As measured, unstrained PdSe2 (distorted pyrite-type orthorhombic, Pbca) has a density of 6.77 g/cm³. PBEsol gives palladium diselenide [No. 205] ((001) in-plane biaxial strain of +2.25%) a density of 7.408 g/cm³, a mean distance to the nearest neighbour of 2.477 Å and a longest distance from Se to its first shell of neighbours of 2.621 Å. r2SCAN gives Hf$_2$Mo [No. 63] (-1% axial strain in the [010] direction) a lattice constant a of 3.395 Å, a lattice constant b of 14.08 Å, a lattice constant c of 4.940 Å, a density of 12.74 g/cm³, a mean distance to the nearest neighbour of 2.716 Å and a shortest distance from Mo to its first shell of neighbours of 2.698 Å. BEEF-vdW gives Sr2Ca2Mg2AsP3 [Cm] (+2.25% shear strain between [001] and [010]) an energy relative to the unstrained cell of 1.442 meV/atom and a shear stress of 0.799 GPa. Measurements on C (diamond, Fd-3m) find a band gap of 5.47 eV (undoped). HSE06 gives carbon [No. 227] ((110) in-plane biaxial strain of +1.5%) a calculated band gap of 5.19 eV. r2SCAN predicts that Bi$_3$Ca$_2$Pt [No. 155] (remark: doubtful: this method may have relaxed the cell to another structure than the given one) has a volume of 31.4 Å³ per atom. r2SCAN predicts that Cl$_3$F$_3$GaTl [No. 1] has a mean distance from Cl to its nearest neighbour of 2.429 Å. optB88-vdW predicts that Hf$_4$W [No. 87] has an energy of formation of 0.06 eV per atom. r2SCAN gives Al$_7$Cu [No. 123] a resistivity at 300 K of 4.2 μΩ cm. BEEF-vdW predicts that Ga$_2$GeMgN$_4$ [No. 121] (under uniaxial strain of -1.5% in the [001] direction, other dimensions fixed) has an energy relative to the unstrained cell of 1.919 meV/atom and a uniaxial stress, positive in tension of -3.245 GPa. PBEsol predicts that Br$_3$INa$_4$ [No. 121] has an elastic constant C44 of 3.34 GPa, a highest zone-centre vibration of the computed cell of 177.2 cm⁻¹, a Poisson's ratio (Hill average) of 0.439, a longitudinal speed of sound in a polycrystal of 2.462 km/s, a transverse speed of sound in a polycrystal of 0.810 km/s and an elastic Debye temperature of 82.39 K. r²SCAN+D3(BJ) predicts that N$_2$O$_2$S$_2$Se [No. 15] (external pressure of 2 GPa) has a volume of 15.8 Å³ per atom. LDA predicts that AgH$_6$InRu [No. 149] (remark: doubtful: the gap is so narrow that the bands may be crossed or inverted) has a calculated smallest direct gap of 1.216 eV. DD-PBE0 gives AgCl$_4$Li$_3$ [No. 160] ((0001) in-plane biaxial strain of +1%) a calculated smallest direct gap of 6.066 eV. r2SCAN predicts that Cs$_2$F$_6$RbRh [No. 148] (+2.25% [11-20]/[0001] shear strain) (remark: without LO-TO splitting) has a top optical phonon of 544 cm⁻¹. HSE06 gives hcp titanium a density of states within about 0.2 eV of the Fermi level of 0.513 states/eV per atom and a mean Fermi velocity of 4.829 10⁵ m/s. optB88-vdW predicts that TaPt [P4/nmm] (-3% biaxial strain in the (100) plane) has a density of states within about 0.2 eV of the Fermi level of 0.516 states/eV per atom, a mean Fermi velocity of 5.208 10⁵ m/s, an energy relative to the unstrained cell of 20.99 meV/atom and a mean in-plane stress, positive in tension of -6.588 GPa. SG4 predicts that Cd7S3SeTe3 [R3m] has a calculated band gap of 0.00 eV. PBEsol gives V3WSi2 [Fmm2] a resistivity at 300 K of 64.5 μΩ cm. HSE06 gives Co$_2$LiP$_2$ [No. 139] a bulk modulus of 162 GPa. PET-OMAD-S (machine-learned potential) predicts that AgAu$_2$In$_2$Sn [No. 115] (under biaxial strain of -2.25% in the (001) plane, other dimensions fixed) (remark: without LO-TO splitting) has a top optical phonon of 172 cm⁻¹. rev-vdW-DF2 predicts that TiMo [I4/mmm] has a density of states within about 0.2 eV of the Fermi level of 1.337 states/eV per atom. vdW-DF2 gives Li2TiF6 [Fm-3m] (remark: doubtful) a hole mass (harmonic mean over directions) of 3.201 m_e. r2SCAN gives WRh4 [I4/m] a density of 14.06 g/cm³, a mean distance to the nearest neighbour of 2.678 Å, a lattice constant a of 6.046 Å, a lattice constant c of 3.847 Å and a mean distance from the W site to its 12 nearest neighbours of 2.701 Å. LDA gives Hf$_2$RuZn [No. 225] an energy of formation of -0.38 eV per atom. PBEsol gives TaW$_5$ [No. 164] a density of states within about 0.2 eV of the Fermi level of 0.358 states/eV per atom, a Drude plasma energy (mean over directions) of 7.193 eV, a Drude plasma energy (in the basal plane) of 7.263 eV, a Drude plasma energy (along c) of 7.050 eV, a resistivity times mean free path, ρλ (mean over directions) of 9.154 10⁻¹⁶ Ω m² and a resistivity times mean free path, ρλ (in the basal plane) of 9.080 10⁻¹⁶ Ω m². r2SCAN gives Rh$_{10}$ScZr [No. 12] (-0.75% axial strain in the [100] direction) a density of states within about 0.4 eV of the Fermi level of 1.072 states/eV per atom, an energy relative to the unstrained cell of 0.523 meV/atom and a uniaxial stress, positive in tension of -1.648 GPa. r2SCAN gives N$_4$O$_2$Ti$_3$Zr [No. 38] (remark: doubtful) a hole mass (harmonic mean over directions) of 0.529 m_e. HISS gives B$_2$FeRuSr [No. 119] a calculated band gap of 0.00 eV. rev-vdW-DF2 predicts that Fe$_3$IrN [No. 221] has a calculated band gap of 0.00 eV. LDA gives As$_6$Hf$_4$PbSn [No. 121] a density of states within about 0.4 eV of the Fermi level of 0.382 states/eV per atom. When unstrained Cu (Fm-3m) is measured, the density is 8960 kg/m³ (at STP). r2SCAN gives Cu [Fm-3m] (-2% uniaxial strain along [001]) a density of 9.249 g/cm³, a mean distance to the nearest neighbour of 2.515 Å, a shortest distance from Cu to its first shell of neighbours of 2.515 Å, a longest distance from Cu to its first shell of neighbours of 2.552 Å and a mean transverse strain of 0.920 %. LAK gives Al$_3$CuPd$_2$Zr$_3$ [No. 189] (remark: doubtful: it includes the strain energy of another functional's geometry) an energy of formation of -0.60 eV per atom.